Computed values

When the (110) surface of tetragonal TlSe (space group I4/mcm) is calculated with r2SCAN+rVV10, the ionization potential (IP) is 4.50 eV.